Si hopping at the (110) Si/SiO₂ boundary (model B, path Si³⁺→O→Si³⁺, across 27: θ(Si-O-Si) = 138°)
functional: PET-MAD (a learned potential)
E_form vs. the atom in crystalline Si: 3.07 eV